DFT results

With LAK + Boltzmann transport, we obtain for CsCl-type RuSi(110) with 8.3 O atoms per nm², deposited at random and annealed (mean of 2 samples, 96 Å² surface cell) (remark: the same calculation in r2SCAN missed its lab check on pure metals; a wider cell would probably scatter more) a non-specularity 1 − p of electron scattering (0 if specular) of 0.574, a direction-averaged (ρ − ρ_bulk)·d per surface of a thick film of 18.54 μΩ cm nm, a surface-scattering contribution to the resistivity–thickness product per surface, thick-film limit, current along [001] of 15.37 μΩ cm nm and a surface-scattering contribution to the resistivity–thickness product per surface, thick-film limit, current along [1-10] of 21.78 μΩ cm nm.
With LAK + Boltzmann transport, we obtain for I4/mmm Pt2Si(112) with one adsorbed Cl atom per cell (surface area per cell: 137 Å²) (remark: the same calculation in r2SCAN missed its lab check on pure metals) a non-specularity 1 − p of electron scattering (0 if specular) of 0.844, a direction-averaged (ρ − ρ_bulk)·d per surface of a thick film of 25.29 μΩ cm nm, a surface-scattering contribution to the resistivity–thickness product per surface, thick-film limit, current along [11-1] of 21.65 μΩ cm nm, a surface-scattering contribution to the resistivity–thickness product per surface, thick-film limit, current along [1-10] of 28.91 μΩ cm nm, a diffuse scattering cross section per defect of 5.9 Å² and an excess ρ·t over the clean surface for a normalized defect density of 1 nm⁻² of 1.78 μΩ cm nm.
With PBEsol + Boltzmann transport, we obtain for O-covered fcc Cu(110), 3.7 O atoms nm⁻², random deposition followed by annealing (averaged over 2 configurations, surface cell area 108 Å²) (remark: the same calculation in r2SCAN missed its lab check) a non-specularity 1 − p of electron scattering (0 if specular) of 0.625, a direction-averaged (ρ − ρ_bulk)·d per surface of a thick film of 8.19 μΩ cm nm, a surface-scattering contribution to the resistivity–thickness product per surface, thick-film limit, current along [1-10] of 7.86 μΩ cm nm and a surface-scattering contribution to the resistivity–thickness product per surface, thick-film limit, current along [001] of 8.52 μΩ cm nm.
With LAK + Boltzmann transport, we obtain for face-centred cubic copper (111) with a thin melt-quenched Cu2O cap layer (layer with 41 atoms nm⁻², mean of 2 structures, cell cross-section 89 Å²) (remark: the same calculation in r2SCAN missed its lab check; a learned potential made the layer) a non-specularity 1 − p of electron scattering (0 if specular) of 0.641 and a surface-scattering contribution to the resistivity–thickness product per surface, thick-film limit of 7.52 μΩ cm nm.
With PBEsol + spin-orbit coupling + Boltzmann transport, we obtain for face-centred cubic iridium (110) with a thin melt-quenched TiN cap layer (layer with 45 atoms nm⁻², mean of 2 structures, cell cross-section 125 Å²) (remark: the same calculation in r2SCAN missed its lab check; a learned potential made the layer; so thin a layer can crystallize, which makes the result depend on the cell) a non-specularity 1 − p of electron scattering (0 if specular) of 0.664, a direction-averaged (ρ − ρ_bulk)·d per surface of a thick film of 4.88 μΩ cm nm, a surface-scattering contribution to the resistivity–thickness product per surface, thick-film limit, current along [1-10] of 4.00 μΩ cm nm and a surface-scattering contribution to the resistivity–thickness product per surface, thick-film limit, current along [001] of 5.76 μΩ cm nm.
With r²SCAN + Boltzmann transport, we obtain for P21/m AuAl(010) with one adsorbed N atom per cell (160 Å² surface cell, cell with β = 92°) (remark: this method missed its lab check on pure metals; includes a change of the whole surface's reconstruction; a wider cell would probably scatter more) a non-specularity 1 − p of electron scattering (0 if specular) of 0.483, a direction-averaged (ρ − ρ_bulk)·d per surface of a thick film of 9.89 μΩ cm nm, a surface-scattering contribution to the resistivity–thickness product per surface, thick-film limit, current along [100] of 11.26 μΩ cm nm, an added resistivity times thickness per surface of a thick film (current perpendicular to [100]) of 8.57 μΩ cm nm, a diffuse scattering cross section per defect of 40.1 Å² and an excess ρ·t over the clean surface for a normalized defect density of 1 nm⁻² of 8.20 μΩ cm nm.
Calculations on MnP-type NiSi(010) with one surface Ni vacancy per cell (surface area per cell: 114 Å²) with LAK + Boltzmann transport (remark: the same calculation in r2SCAN missed its lab check on pure metals) yield a non-specularity 1 − p of electron scattering (0 if specular) of 0.601, a direction-averaged (ρ − ρ_bulk)·d per surface of a thick film of 13.07 μΩ cm nm, a surface-scattering contribution to the resistivity–thickness product per surface, thick-film limit, current along [100] of 9.24 μΩ cm nm, a surface-scattering contribution to the resistivity–thickness product per surface, thick-film limit, current along [001] of 16.90 μΩ cm nm, a diffuse scattering cross section per defect of 22.9 Å² and an excess ρ·t over the clean surface for a normalized defect density of 1 nm⁻² of 4.99 μΩ cm nm.
Calculations on single Ir adsorbate per surface cell on the (110) surface of CsCl-type IrAl (surface area per cell: 101 Å²) with PBEsol + spin-orbit coupling + Boltzmann transport (remark: the same calculation in r2SCAN missed its lab check on pure metals; a wider cell would probably scatter more) yield a non-specularity 1 − p of electron scattering (0 if specular) of 0.248, a direction-averaged (ρ − ρ_bulk)·d per surface of a thick film of 10.76 μΩ cm nm, a surface-scattering contribution to the resistivity–thickness product per surface, thick-film limit, current along [001] of 5.56 μΩ cm nm, a surface-scattering contribution to the resistivity–thickness product per surface, thick-film limit, current along [1-10] of 15.82 μΩ cm nm, a diffuse scattering cross section per defect of 5.5 Å² and an excess ρ·t over the clean surface for a normalized defect density of 1 nm⁻² of 2.38 μΩ cm nm.
Calculations on single F adsorbate per surface cell on the (110) surface of CsCl-type NiAl (surface area per cell: 93 Å²) with r²SCAN + Boltzmann transport (remark: this method missed its lab check on pure metals) yield a non-specularity 1 − p of electron scattering (0 if specular) of 0.259, a direction-averaged (ρ − ρ_bulk)·d per surface of a thick film of 3.59 μΩ cm nm, a surface-scattering contribution to the resistivity–thickness product per surface, thick-film limit, current along [001] of 2.86 μΩ cm nm, a surface-scattering contribution to the resistivity–thickness product per surface, thick-film limit, current along [1-10] of 4.31 μΩ cm nm, a diffuse scattering cross section per defect of 5.1 Å² and an excess ρ·t over the clean surface for a normalized defect density of 1 nm⁻² of 0.70 μΩ cm nm.
Calculations on bcc Mo(211) with an ordered adlayer of one H atom per primitive surface cell (primitive surface cell) with PBEsol + Boltzmann transport (remark: the same calculation in r2SCAN missed its lab check; the layer's order was imposed; the layer has no moiré or disorder to scatter from) yield a non-specularity 1 − p of electron scattering (0 if specular) of 0.434, a direction-averaged (ρ − ρ_bulk)·d per surface of a thick film of 4.84 μΩ cm nm, a surface-scattering contribution to the resistivity–thickness product per surface, thick-film limit, current along [1-1-1] of 4.13 μΩ cm nm and a surface-scattering contribution to the resistivity–thickness product per surface, thick-film limit, current along [01-1] of 5.54 μΩ cm nm.
Calculations on Al-terminated CsCl-type RuAl(100) under a thin melt-quenched TiN layer (layer with 44 atoms nm⁻², mean of 2 structures, cell cross-section 142 Å²) with r²SCAN + Boltzmann transport (remark: this method missed its lab check on pure metals; a learned potential made the layer; so thin a layer can crystallize, which makes the result depend on the cell; a wider cell would probably scatter more) yield a non-specularity 1 − p of electron scattering (0 if specular) of 0.327 and a surface-scattering contribution to the resistivity–thickness product per surface, thick-film limit of 2.72 μΩ cm nm.
Calculations on L12 Al3Zr(111) with 16.4 O atoms per nm², deposited at random and annealed (averaged over 2 configurations, surface cell area 116 Å²) with LAK + Boltzmann transport (remark: the same calculation in r2SCAN missed its lab check on pure metals; a wider cell would probably scatter more) yield a non-specularity 1 − p of electron scattering (0 if specular) of 0.621 and a surface-scattering contribution to the resistivity–thickness product per surface, thick-film limit of 10.93 μΩ cm nm.
Calculations on Si-terminated A15 Mo3Si(111) with a flat, clean surface (1×1 lateral periodicity) with PBEsol + Boltzmann transport (remark: the same calculation in r2SCAN missed its lab check on pure metals) yield a non-specularity 1 − p of electron scattering (0 if specular) of 0.967, a surface-scattering contribution to the resistivity–thickness product per surface, thick-film limit of 16.47 μΩ cm nm, a surface diffuseness 1 − p of the unrelaxed structure (0 = fully specular) of 0.979 and a surface-scattering contribution to the resistivity–thickness product per surface, thick-film limit, for fully diffuse scattering (p = 0) of 17.03 μΩ cm nm.
With r²SCAN + Boltzmann transport, we obtain for hcp Ru(11-20) with one surface Ru vacancy per cell (surface area per cell: 80 Å²) (remark: this method missed its lab check) a non-specularity 1 − p of electron scattering (0 if specular) of 0.816, a direction-averaged (ρ − ρ_bulk)·d per surface of a thick film of 6.28 μΩ cm nm, a surface-scattering contribution to the resistivity–thickness product per surface, thick-film limit, current along [0001] of 3.63 μΩ cm nm, a surface-scattering contribution to the resistivity–thickness product per surface, thick-film limit, current along [1-100] of 8.94 μΩ cm nm, a diffuse scattering cross section per defect of 15.0 Å² and an excess ρ·t over the clean surface for a normalized defect density of 1 nm⁻² of 1.16 μΩ cm nm.
Calculations on D022 Al3Ta(112) with a flat, clean surface (1×1 lateral periodicity) with r²SCAN + Boltzmann transport (remark: this method missed its lab check on pure metals) yield a non-specularity 1 − p of electron scattering (0 if specular) of 0.677, a direction-averaged (ρ − ρ_bulk)·d per surface of a thick film of 79.00 μΩ cm nm, a surface-scattering contribution to the resistivity–thickness product per surface, thick-film limit, current along [11-1] of 105.87 μΩ cm nm, a surface-scattering contribution to the resistivity–thickness product per surface, thick-film limit, current along [1-10] of 52.34 μΩ cm nm, a surface diffuseness 1 − p of the unrelaxed structure (0 = fully specular) of 0.670 and a surface-scattering contribution to the resistivity–thickness product per surface, thick-film limit, for fully diffuse scattering (p = 0) of 116.72 μΩ cm nm.
Calculations on C40 VSi2(0001) with a flat, clean surface (primitive surface cell) with LAK + Boltzmann transport (remark: the same calculation in r2SCAN missed its lab check on pure metals; a lower electronic state was found but not used) yield a non-specularity 1 − p of electron scattering (0 if specular) of 0.078, a direction-averaged (ρ − ρ_bulk)·d per surface of a thick film of 1.93 μΩ cm nm, a Δρ·t per surface in the large-thickness limit (current along the higher-conductivity of two perpendicular in-plane axes) of 1.40 μΩ cm nm, a per-surface coefficient of the 1/d term in the resistivity of a thick film of thickness d, along the more resistive of two perpendicular in-plane axes of 2.47 μΩ cm nm, a surface diffuseness 1 − p of the unrelaxed structure (0 = fully specular) of 0.097 and a surface-scattering contribution to the resistivity–thickness product per surface, thick-film limit, for fully diffuse scattering (p = 0) of 24.87 μΩ cm nm.